DFT results

rhombohedral ordered Ba0.8Ca0.2S [R-3m] by r2SCAN+rVV10 => theoretical density 4.07 g cm⁻³, decomposition energy (negative if stable) 33 meV per atom, cohesive energy (E_coh) 5.07 eV per atom
LiMnF3 [P21] by DFT (r2SCAN) => theoretical density 3.38 g cm⁻³, decomposition energy (negative if stable) 36 meV per atom, cohesive energy (E_coh) 4.46 eV per atom
orthorhombic Co2Pt [Cmcm] by DFT (r2SCAN) => theoretical density 13.87 g cm⁻³, cohesive energy (E_coh) 5.12 eV per atom, density of states at the Fermi energy 0.702 per eV per atom
rhombohedral Sr2SbI [R-3m] by DFT (r2SCAN) => theoretical density 4.37 g cm⁻³, cohesive energy (E_coh) 3.43 eV per atom
rhombohedral Cs2MnTe3O12 [R-3m] by DFT (r2SCAN) => theoretical density 5.81 g cm⁻³, decomposition energy (negative if stable) -68 meV per atom, cohesive energy (E_coh) 4.00 eV per atom
Pt2CrO6 [P42/mnm] by r2SCAN+U => theoretical density 9.50 g cm⁻³, decomposition energy (negative if stable) -3 meV per atom, density of states at the Fermi energy 0.37 per eV per atom
Li2SiO3 [Cmc21] by DFT (PBE) => theoretical density 2.46 g cm⁻³, decomposition energy (negative if stable) -39 meV per atom, cohesive energy (E_coh) 5.39 eV per atom [measured: density = 2.52 g/cm³]
K4Au5Sn [C2/m] by DFT (r2SCAN) => theoretical density 7.42 g cm⁻³, cohesive energy (E_coh) 2.72 eV per atom, density of states at the Fermi energy 0.22 per eV per atom
monoclinic CrOF2 [Cc] by r2SCAN+U+rVV10 => theoretical density 4.15 g cm⁻³, decomposition energy (negative if stable) 109 meV per atom
rhombohedral CuB6S3 [R-3] by DFT (PBE) => theoretical density 3.05 g cm⁻³, decomposition energy (negative if stable) 206 meV per atom, cohesive energy (E_coh) 5.03 eV per atom
monoclinic AgTaCl7 [C2/m] by r2SCAN+rVV10 => theoretical density 3.65 g cm⁻³, decomposition energy (negative if stable) 27 meV per atom, cohesive energy (E_coh) 3.57 eV per atom
perovskite GdVO3 by DFT (r2SCAN) => theoretical density 7.40 g cm⁻³, decomposition energy (negative if stable) -65 meV per atom, cohesive energy (E_coh) 6.69 eV per atom [measured: density = 7.41 g/cm³ (perovskite, from unit-cell volume)]
cubic Rb3Bi by r2SCAN+rVV10 => theoretical density 4.40 g cm⁻³, cohesive energy (E_coh) 1.74 eV per atom [measured: density = 4.27 g/cm³ (cubic, X-ray density)]
Ta2Si [P4/nmm] by DFT (r2SCAN) => theoretical density 13.13 g cm⁻³, cohesive energy (E_coh) 7.28 eV per atom, density of states at the Fermi energy 0.47 per eV per atom [measured: Ta2Si (tetragonal, I4/mcm): density = 13.54 g/cm³ (theoretical density)]
monoclinic RbCrCl3 [C2/c] by r2SCAN+U+rVV10 => theoretical density 3.12 g cm⁻³, decomposition energy (negative if stable) -10 meV per atom
monoclinic ordered Hg0.8Cd0.2O [C2] by r2SCAN+rVV10 => theoretical density 10.46 g cm⁻³, decomposition energy (negative if stable) 24 meV per atom, cohesive energy (E_coh) 2.46 eV per atom